Calculated properties

We ran HISS on a sheet of Sn4GeS4Se6 (space group Cm) (2 layers) and found that its effective mass of electrons is 0.36 m₀. When monoclinic GaAlSb₂ (space group Cm) is calculated with LDA, the effective mass of electrons is 0.04 m₀. We ran r²SCAN+D3(BJ) on monoclinic BiSb₃S₈ (space group Cm) and found that its effective mass of electrons is 0.36 m₀. When tetragonal Ta₂NbVO₁₀ (space group P4̄m2) is calculated with r2SCAN (remark: doubtful), the effective mass of electrons is 0.74 m₀. When Ge4Se3Te (space group P21/m) is calculated with r2SCAN, the effective mass of electrons is 0.26 m₀. When monoclinic Mg₂Cd₂HgSSe₄ (space group Pm) is calculated with PBEsol, the effective mass of electrons is 0.08 m₀. When orthorhombic Al₂SiO₅ (space group Cmcm) is calculated with PBEsol, the effective mass of electrons is 0.40 m₀. When rhombohedral CaYPS (space group R3m) is calculated with r2SCAN (remark: doubtful), the effective mass of electrons is 0.32 m₀. When monoclinic MgAg₂SiSSe₃ (space group Cm) is calculated with r2SCAN, the effective mass of electrons is 0.19 m₀. We ran PBEsol on cubic BaCaY₄O₈ (space group F4̄3m) and found that its effective mass of electrons is 0.45 m₀. We ran LDA on orthorhombic Y₃Sc₂InN₆ (space group Cmmm) and found that its effective mass of electrons is 0.23 m₀. When Cs3La3Te5S (space group Cm) is calculated with PBEsol (remark: doubtful), the effective mass of electrons is 0.54 m₀. We ran r2SCAN on Sc2Te3 (space group R-3) and found that its effective mass of electrons is 0.94 m₀. When monoclinic CsTiO₆I (space group C2) is calculated with PBEsol, the effective mass of electrons is 0.77 m₀. When orthorhombic Hf₂TiN₂O₃ (space group Amm2) is calculated with r2SCAN, the effective mass of electrons is 1.12 m₀. We ran HLE16 on a sheet of AgC4N3 (space group Ima2) (2 layers) and found that its effective mass of electrons is 2.98 m₀. We ran AK13 on Nb2VO6 (space group C2/m) (remark: doubtful) and found that its effective mass of electrons is 1.29 m₀. We ran PBEsol+D3(BJ) on orthorhombic MgCd₃Te₂Se₂ (space group Cmm2) and found that its effective mass of electrons is 0.10 m₀. When monoclinic Rb₄IrO₄ (space group C2/m) is calculated with HSE03, the effective mass of electrons is 3.27 m₀. We ran LDA on monoclinic Sn₃Pt₂S₁₀ (space group C2/m) and found that its effective mass of electrons is 0.70 m₀. When monoclinic MgCdSeTe (space group Cc) is calculated with PBEsol, the effective mass of electrons is 0.13 m₀. When tetragonal In₄Al₄PNAs₆ (space group I4̄2m) is calculated with r2SCAN, the effective mass of electrons is 0.09 m₀. We ran HSE06 on tetragonal MgBeSn₂As₄ (space group I4̄) (remark: doubtful) and found that its effective mass of electrons is 0.10 m₀. We ran r2SCAN on tetragonal Na₂CrO₄ (sodium chromate) (space group I4̄2m) and found that its effective mass of electrons is 3.21 m₀. We ran LDA on an ultrathin sheet of trigonal HfMo₂O₈ (hafnium molybdate) (space group P3̄m1) (2 layers) and found that its effective mass of electrons is 0.66 m₀. We ran optB88-vdW on orthorhombic KTaO₃ (potassium tantalate) (space group Amm2) and found that its effective mass of electrons is 0.40 m₀. When KTaO3 (perovskite, Pm-3m) is measured, the electron mass is 0.8 m_e (density-of-states, Seebeck coefficient). We ran r2SCAN on YBiNb2O8 (space group I-4) and found that its effective mass of electrons is 1.68 m₀. We ran PBEsol+D3 on monoclinic Bi₄S₅Se (space group C2/m) (remark: doubtful) and found that its effective mass of electrons is 0.19 m₀. When monoclinic CuIrS₂ (space group P2₁/m) is calculated with PBEsol, the effective mass of electrons is 0.36 m₀. When Ra2IBr7 (space group P1) is calculated with PBEsol, the effective mass of electrons is 0.87 m₀. When CsMgAgS2 (space group Cmme) is calculated with r²SCAN-L (remark: doubtful), the effective mass of electrons is 0.48 m₀. When monoclinic SrCF (space group C2/m) is calculated with PBEsol, the effective mass of electrons is 0.88 m₀.